Computed values

Within HSE06, nitratine (NaNO3) (R-3c) is found to have a calculated least direct gap of 5.46 eV.
KSeH (R3m, no. 160) was studied in HSE06+D3, where its calculated least direct gap equals 3.86 eV, its density equals 2.75 g/cm³ and its energy above competing phases equals -67 meV/atom.
Sr3CaHf4O12 (Pm, no. 6) was studied in HSE06, where its calculated least direct gap equals 5.91 eV, its density equals 7.47 g/cm³ and its energy above competing phases equals 7 meV/atom.
chalcopyrite lithium gallium ditelluride was studied in HSE06, where its calculated least direct gap equals 2.64 eV. Experiment gives it a band gap of 2.31 eV (chalcopyrite).
octalithium plumbate (R-3, no. 148) was studied in HSE06, where its calculated least direct gap equals 4.21 eV.
CdZn2S3 (Fdd2, no. 43) was studied in r2SCANh, where its calculated least direct gap equals 2.82 eV, its calculated band gap with spin-orbit coupling equals 2.80 eV, its density equals 4.41 g/cm³ and its energy above competing phases equals 12 meV/atom.
Within HSE06, NdHfSbO6 (P312, no. 149) (remark: 4f levels left out) is found to have a calculated least direct gap of 5.42 eV.
Within HSE06, DyTiO3Cl (C2/m, no. 12) (remark: 4f levels left out) is found to have a calculated least direct gap of 4.97 eV.
Within r2SCAN+rVV10, K3Ag3As2 (R-3m, no. 166) is found to have a calculated least direct gap of 1.28 eV.
NaBiTe2 (Fd-3m) was studied in HSE06, where its calculated least direct gap equals 1.99 eV.
Within HSE06, Ge3TeSe2 (P3m1, no. 156) is found to have a calculated least direct gap of 0.82 eV and a calculated band gap with spin-orbit coupling of 0.57 eV.
Within HSE06, stannite copper magnesium tin selenide is found to have a calculated least direct gap of 0.96 eV.
AgZn2InS4 (Pmn21) was studied in HSE06, where its calculated least direct gap equals 2.26 eV.
Mg4ZnS5 (R3m) was studied in HSE06, where its calculated least direct gap equals 3.92 eV.
Within HSE06, CuIn2AsTe2 (I-4m2, no. 119) is found to have a calculated least direct gap of 0.63 eV and a calculated band gap with spin-orbit coupling of 0.42 eV.
Within HSE06, Y3AlO6 (R-3, no. 148) is found to have a calculated least direct gap of 6.41 eV, a density of 4.99 g/cm³ and an energy above competing phases of 55 meV/atom.